Within DFT (r2SCAN), the Mn interstitial in gamma-Ba$_{4}$Ta$_{2}$O$_{9}$ [No. 176] is found to have an E$_{b}$ of one added Mn atom of -3.16 eV, a volume occupied by a single inserted Mn atom of 9.1 Å^3 and a change in total magnetic moment of the cell on adding one Mn atom of 3 μ_B.